Calculated properties

Hf2MoCd [P4/mmm] (on the lattice of Hf2MoIn) was studied in r²SCAN, where its bulk modulus equals 121 GPa.
Within SCAN, TaPt [Pm-3m] is found to have a reflectivity R(λ = 589 nm) of 85.12 %, a refractive index at 589 nm of 0.701, a k at 589 nm of 3.993, a refractive index at 193 nm of 2.633 and a k at 193 nm of 2.237.
hexagonal HfCo₆Ge₆ [#191] (-1.6% biaxial strain in the (10-10) plane) was studied in r2SCAN+rVV10, where its computed band gap Eg equals 0.00 eV.
cubic RuSn₂ [#225] was studied in PET-MAD-S 1.6 (machine-learned potential), where its arithmetic mean of the Voigt and Reuss shear moduli equals 19.96 GPa, its VRH Young's modulus equals 56.35 GPa, its C11 equals 139.6 GPa, its C12 equals 89.55 GPa, its C44 equals 17.15 GPa and its Hill-averaged Poisson ratio equals 0.412.
Within GGA-PBEsol, tetragonal FeCo₂PtN [#123] is found to have a formation energy from the elements of -0.17 eV atom⁻¹.
Within PBEsol+DMFT, orthorhombic Ni₂AuSn [#40] (at 4 GPa) is found to have a long-time d-shell moment in the paramagnet (maximum over sites) of 0.099 μB, a largest instantaneous d-shell magnetic moment of 0.975 μB and a m*/m_band of 1.469.
rhombohedral FeCo₄Ga₃ [#166] was studied in GGA-PBEsol, where its net magnetization equals 0.65 Bohr magnetons per atom.
tetragonal TiNbC₂ [#123] was studied in r2SCAN+rVV10, where its formation energy from the elements equals -0.91 eV atom⁻¹.
Within MACE-MPA-0 (machine-learned potential), Mg2Zn3Se4Te [Imm2] is found to have a formation energy from the elements of -0.86 eV atom⁻¹.
orthorhombic Nb₂In [#63] was studied in GGA-PBEsol, where its N(E) within ~0.2 eV of EF equals 0.637 states/eV per atom.
triclinic CH₈N₄O₄Se [#2] was studied in MACE-MPA-0+D3(BJ) (machine-learned potential), where its arithmetic mean of the Voigt and Reuss shear moduli equals 9.45 GPa, its VRH Young's modulus equals 25.04 GPa and its Hill-averaged Poisson ratio equals 0.325.
Within GGA-PBEsol, UAs [Pm-3m] is found to have a net magnetization of 1.32 Bohr magnetons per atom.